DFT results

transition-state theory on rev-vdW-DF2//r²SCAN+rVV10 predicts that the reaction Si2H6(g) → SiH3* + SiH3* (dissociative adsorption; the two halves go to the two atoms of one dimer) at whichever two nearby dimer atoms give the lowest path (bare Ge and bare Ge) on 2×1-reconstructed clean Ge(001) (surface cell area 2.56 nm²) (remark: r2SCAN+rVV10 missed its lab check on barriers; a lower path may exist) has a log rate (base 10, s⁻¹ per free site) with the gas at 1 Torr as the initial state, at 300 °C of -2.8, a log rate (base 10, s⁻¹ per free site) with the gas at 1 Torr as the initial state, at 400 °C of -2.1, a log rate (base 10, s⁻¹ per free site) with the gas at 1 Torr as the initial state, at 500 °C of -1.5, a log10 k (s⁻¹) for barrier crossing from the adsorbed state, 300 °C of 4.6, a log10 k (s⁻¹) for barrier crossing from the adsorbed state, 400 °C of 5.8 and a log10 k (s⁻¹) for barrier crossing from the adsorbed state, 500 °C of 6.7.
HSE06 ΔSCF on r²SCAN+rVV10 geometries predicts that a C atom (in C4H10AlO; bonded to 3 H and C; one of 2 alike) of reacted AlMe2(OiPr) (split into C4H10AlO (on O) and CH3 (on Si)) on non-crystalline SiO2 carrying 4.1 OH per nm² of surface (at a coverage of 0.69/nm²) (remark: its lab check passed, but had no case like this; one small patch, and a learned potential made the glass; the surface is metastable, as it has a lower form; other products may be lower) has a C 1s core-level binding energy (CLBE, from the surface's pre-adsorption vacuum level, aligned to one measured peak) of 290.34 eV.
DFT (r2SCAN) gives Fe migration by the interstitial mechanism in 4H-SiC (P63mc) (path: the lowest for long-range travel within one plane, charge +2) (remark: a change of spin could lower the barrier; a rival form or path lies close; the supercell may bias an open shell's anisotropy; not checked against measurements) a lowest principal component of the activation elastic dipole tensor, transition state minus the orientation average of the ground state (positive if the crystal expands) of 3.1 eV, a second-largest eigenvalue of the migration dipole tensor P_sad − ⟨Pgs⟩, ground state averaged over its orientations, positive sign for dilation of 13.8 eV and a ΔP_max, largest principal elastic dipole of the transition state after subtracting the orientation-averaged ground-state dipole (positive for dilatation of the crystal) of 23.8 eV.
DFT (r2SCAN) gives a Ga atom (bonded to 5 O; 3.52 Å from the defect) at interstitial H (charge +1; as a hydroxyl; nearest metals Ga at 2.5 Å, Ga at 2.5 Å, Ga at 2.7 Å, Ga at 3.3 Å and Ga at 3.5 Å) in amorphous oxide of In and Ga in the atomic ratio 1:2 (remark: such values missed their lab check; a learned potential made the glass; the sign means little, as η is near 1) a NQCC C_Q for Ga-71 of 22.6 MHz and a ηQ of 0.92.
r²SCAN+rVV10//rev-vdW-DF2 predicts that the reaction Ir(acac)3* → Ir(CH3C(O)CHC(CH2)O)(acac)2* + H* on Al/Ir-terminated IrAl(110) (acac: acetylacetonate) (remark: the same calculation in rev-vdW-DF2 missed its lab check) has an Ea from the adsorbed reactant of 0.37 eV and an Ea,app (from the gas-phase reactant) of -1.19 eV.
r²SCAN on r²SCAN+rVV10 geometries predicts that a surface Ga atom (bonded to 5 O; 4.4 Å below the adsorbate-free surface's top heavy atom) beside reacted H2S (split into SH (on Zn) and H (on O)) on non-crystalline InGaZnO4 carrying 6.9 OH per nm² of surface (at a coverage of 0.86/nm²) (remark: one small patch, and a learned potential made the glass; the surface is metastable, as it has a lower form; other products may be lower) has a ground-state QTAIM charge of Ga of 1.92 e and a Bader charge of Ga with the core hole (hole charge included) of 2.30 e.
scalar-relativistic Hartree-Fock gives a pair of neutral V and Kr atoms in vacuum (spin treatment: unrestricted, state: lowest found) (remark: unlike r2SCAN's) a number of excess majority-spin electrons at a distance of 0.25 Å of 3, a number of excess majority-spin electrons at a distance of 0.35 Å of 3, a number of excess majority-spin electrons at a distance of 1 Å of 5, a number of excess majority-spin electrons at a distance of 1.2 Å of 5, a number of excess majority-spin electrons at a distance of 1.3 Å of 5 and a number of excess majority-spin electrons at a distance of 1.6 Å of 3.
PBE0-D3(BJ)//ωB97X-D3(BJ) gives the protonolysis reaction NbBr5(g) + HI(g) → NbBr4I(g) + HBr(g) (remark: the same calculation in ωB97M-V missed its lab check on activation energies) an enthalpic barrier at 298 K from infinitely separated reactants along the singlet reaction path of 7.7 kJ mol⁻¹.
rev-vdW-DF2 gives Rh(211) with adsorbed CH2CH2CHC (remark: this method missed its lab check) a reaction energy of formation from gaseous CH4 and gaseous H2 of 2.91 eV.
r²SCAN-D4//ωB97X-D3(BJ) predicts that the reaction Si2Br6(g) + e⁻ → SiBr3SiBr2(g) + Br⁻(g) (parent molecule: hexabromodisilane) (remark: not checked against measurements) has a thermochemical threshold Eth(0 K) of 0.36 eV.
LAK on r²SCAN geometries predicts that an O atom (bonded to 1 In, 1 Ga and 1 Zn at 1.83 to 2.28 Å) in amorphous In-Ga-Zn-O (In:Ga:Zn = 2:1:2) (quenched sample no. 4, free of defects) (remark: such values missed their lab check; a learned potential made the glass) has a ¹⁷O quadrupole coupling constant (C_Q) of 4.25 MHz.
RPBE ΔSCF on r²SCAN+rVV10 geometries gives an Al atom (bonded to 3 I) of gaseous aluminium triiodide (AlI3) (one molecule in free space) (remark: its lab check passed, but lacked some of these elements) an Al 2p3/2 XPS peak shift in binding energy, referenced to Al with 3 bonded Cl neighbours in AlCl3 vapour of -1.00 eV.
r²SCAN+rVV10//rev-vdW-DF2 predicts that the decomposition of adsorbed MoOBr3 to adsorbed MoOBr2 and adsorbed Br on the silicon-terminated (10-11) face of hexagonal MoSi2 (remark: this method puts whole depositions too far uphill; the surface itself rearranges) has a reaction energy with each species adsorbed separately of -0.89 eV.
ωB97X-D3(BJ) gives the homogeneous gas-phase silylation step RuCl2(CO)3 + SiH4 → Ru(SiH3)Cl(CO)3 + HCl a S(TS) − S(separated reactants) at 298 K and 1 bar on the singlet spin surface of -145.5 J/(mol K) and a ΔZPE‡ (singlet, relative to separated reactants) of -0.9 kJ mol⁻¹.
TASK on r²SCAN geometries gives Si-doped GaAs (F-43m, 6.9×10²⁰ cm⁻³, 3.12% of Ga sites substituted) (periodic neutral impurities, r2SCAN lattice of the undoped host, spin-orbit coupling neglected) (remark: the same calculation in HSE06 missed its lab check; the sampled k-points may miss some valleys) an optical band gap widening (undoped host, same electron concentration, jellium background) of 0.710 eV, an optical effective mass of the undoped host with the same number of electrons added in a jellium background of 0.208 m0 and an unscreened plasma energy Ep of the undoped host with an equal conduction-electron density on a uniform positive background of 2.13 eV.
HSE06 ΔSCF predicts that an Al atom (bonded to 6 O at 1.86 to 1.98 Å; 1.7 Å into the amorphous Al2O3 from the interface at the Ga face (0001) of Al0.25Ga0.75N) in a stack of Al2O3 on Al0.25Ga0.75N(0001) (remark: atoms' shifts narrowly missed their lab check; one small model of the interface; the glass has partly ordered; the frozen core made Al's shifts 12% off in test molecules; includes this model's interface dipole) has an Al 2p CLS vs. mean BE inside Al0.25Ga0.75N of 0.78 eV.
DFT (r2SCAN) predicts that an O atom (bonded to 1 In and 2 Zn; to 1 In and 3 Zn without the defect; 3.11 Å from the defect) at interstitial H (charge -1; as a hydroxyl; nearest metals Zn at 2.4 Å, Zn at 2.7 Å, In at 2.7 Å, In at 2.7 Å and In at 2.8 Å) in amorphous In-Ga-Zn-O (In:Ga:Zn = 1:3:6) (remark: such values missed their lab check; a learned potential made the glass; metals trap two of the electrons, and in HSE06 such forms are almost never as stable as charge +1; includes a lasting rearrangement of the glass) has a ¹⁷O quadrupole coupling constant (C_Q) of 4.35 MHz and a ηQ of 0.38.
optB88-vdW//rev-vdW-DF2 gives CH3Cl on the Si-terminated (10-12) surface of NbSi2 (remark: the same calculation in rev-vdW-DF2 missed its lab check) an adsorbate binding energy (negative = attractive) of -0.44 eV and an energy of formation from CH4(g), HCl(g) and H2(g) of 0.39 eV.
HSE06 on r²SCAN geometries gives an O atom (bonded to 4 In; 3.04 Å from the defect) at an O vacancy holding one H (charge -1; as H on metal; the missing O was bonded to 4 In; nearest metals Ga at 1.6 Å, In at 2.2 Å, In at 2.3 Å, In at 2.6 Å and In at 3.7 Å) in amorphous oxide of In and Ga in the atomic ratio 3:1 (remark: such values missed their lab check; a learned potential made the glass; it may ionize in a larger cell; metals trap two of the electrons, and in HSE06 such forms are almost never as stable as charge +1) a ¹⁷O quadrupole coupling constant (C_Q) of 1.66 MHz.
ωB97M-V//r²SCAN+rVV10 gives the reaction In(CH3)3* → In vacancy + In(CH3)3(g) at a top In atom (originally bonded to 3 O and 3 F) on fluorine-terminated bixbyite-type In2O3(111) with a F surface density of 3.4 nm⁻² (surface unit cell of 1.78 nm²) (remark: not checked against measurements; a state may be metastable) a desorption energy (E_des) of the etch product of 1.42 eV.
hybrid DFT (HSE06) gives an Al atom occupying a Zr lattice site (AlZr) in monoclinic zirconia (P21/c, monoclinic) (charge 0, spin 1/2, about C1 symmetry, nucleus: Al with 6 O at 1.86 to 2.11 Å, part of the defect, 2.11 Å from the atom with the most spin) (remark: a lower, rearranged state exists; the isotropic part lacks core polarization) a ²⁷Al isotropic hyperfine coupling constant of -15.2 MHz and a ²⁷Al anisotropic hyperfine constant b (A∥ = a + 2b) of 0.86 MHz.
DFT (r2SCAN) predicts that W (tungsten) (Im-3m, cubic) (under [211] uniaxial tensile stress) has a lateral strain normal to both the tensile axis and [01-1] at 1% elongation of -0.3 %, a lateral strain normal to both the tensile axis and [01-1] at 2.5% elongation of -0.7 %, a lateral strain normal to both the tensile axis and [01-1] at 5% elongation of -1.3 %, a lateral strain normal to both the tensile axis and [01-1] at 7.5% elongation of -1.7 %, a lateral strain normal to both the tensile axis and [01-1] at 10% elongation of -2.1 % and a lateral strain normal to both the tensile axis and [01-1] at 12.5% elongation of -2.4 %.
RPBE-D3//r²SCAN+rVV10 predicts that OH adsorbed on hydroxylated rutile SnO2(110), with 4.7 terminal OH and 4.7 bridging OH per nm² (intact molecule, surface coverage 0.78 nm^-2) (remark: not checked against measurements; depends on the slab's thickness; at best metastable, as a reacted form is lower in r2SCAN+rVV10) has an electronic adsorption energy ΔE_ads, exothermic negative of -0.52 eV.
DFT (r2SCAN) predicts that Al migration by the interstitial mechanism in beta-Ga2O3 (C2/m) (path: the lowest for long-range travel along one line, charge +3) (remark: a rival form or path lies close; not checked against measurements) has a migration barrier at a hydrostatic volumetric strain of -1.5% of 0.747 eV, a migration barrier at a hydrostatic volumetric strain of +1.5% of 0.758 eV, a migration energy at +2% biaxial strain in the (001) plane of 0.740 eV, a migration energy at -1% strain under uniaxial stress along [100] of 0.716 eV and a migration energy at +1% strain under uniaxial stress along [100] of 0.788 eV.
ωB97M-V//ωB97X-D3(BJ) gives the gas-phase electron-impact dissociative ionization MoO2Cl2(AsH3) + e⁻ → O⁺ + MoOCl2(AsH3) + 2e⁻ (remark: not checked against measurements; a ground state's spin is unsure) a thermochemical threshold Eth(0 K) of 19.01 eV.
PBE0-D3(BJ) predicts that the gas-phase reaction SnEt4 + NH3 → SnEt3(NH2) + C2H6 has a modulus of the imaginary harmonic frequency of the transition structure of 1077 cm^-1, a d(N-H) of the breaking bond in the transition state of 1.170 angstrom, a d(Sn-C) of the breaking bond in the transition state of 2.715 angstrom, a C-H distance of the forming bond at the TS of 1.577 angstrom and a Sn-N distance of the forming bond at the TS of 2.222 angstrom.
ωB97M-V/SMD//B3LYP-D4 predicts that transition state 2 for aqueous-phase rupture of the Si–O bond by H₂O with HF assistance in a Si(OH)3-OSi(OH)3 cluster representing SiO2 (3 further explicit waters, etchant at 1 mol/L, associative path; at this point: Si-O breaks and 2 H transfers) has a Wiberg bond index of the Si–O bond to the leaving group of 0.39, a charge of the central Si in Knizia's intrinsic atomic orbital scheme of 1.88 e and an IAO charge on the leaving O of -0.94 e.
transition-state theory on PBE0-D3(BJ) predicts that the gas-phase reaction As(OiPr)3 + NH3 → As(NH2)(OiPr)2 + iPrOH (remark: not checked against measurements; the barrier from the reactants' complex may be much higher) has a common logarithm of the pseudo-unimolecular rate constant in s⁻¹ at 200 °C with the co-reactant at 100 Pa of -8.2, a common logarithm of the pseudo-unimolecular rate constant in s⁻¹ at 300 °C with the co-reactant at 100 Pa of -6.4 and a common logarithm of the pseudo-unimolecular rate constant in s⁻¹ at 400 °C with the co-reactant at 100 Pa of -5.1.
ωB97M-V//ωB97X-D3(BJ) gives the gas-phase dissociation AlMe2(OPh) → AlMe(OPh) + CH3 (remark: not checked against measurements) a bond dissociation energy at 0 K of 3.66 eV.
r²SCAN ΔSCF on r²SCAN+rVV10 geometries gives a C atom (in C6H14NSi; bonded to H, N and 2 C; one of 2 alike) of reacted SiH3(NiPr2) (split into C6H14NSi (on Ir) and 3 × H (on Ir)) on clean (111) surface of iridium (at a coverage of 0.98/nm²) (remark: not checked against measurements; other products may be lower; the hole is probably overscreened in this small cell; a charge-transfer final state, so the main line may lie higher) a core-level C 1s binding-energy shift (relative to C bonded to H, N and 2 C in gaseous SiH3(NiPr2), after adding the adsorbate-free surface's work function) of 0.08 eV and a final-state (screening) part of the C 1s shift (relative to C bonded to H, N and 2 C in gaseous SiH3(NiPr2), after adding the adsorbate-free surface's work function) of -1.38 eV.
r²SCAN+rVV10 gives the reaction MoO2Br2 → MoO2Br* + Br* on amorphous WO3 slab with a surface OH density of 4.1 per nm², modeling the native oxide on tungsten (1.46 nm² surface unit cell) (remark: not checked against measurements; a structure isn't fully relaxed; one patch of a glass that a learned potential made) a ΔE_rxn (separated reactants → adsorbed products) of -0.57 eV.
r²SCAN+rVV10 predicts that one Cs atom on free-standing pristine monolayer 1T-TiS2 (where it lands, in a periodic sheet of 48 atoms) has an E_vac − EF on the atom's side of 4.04 eV.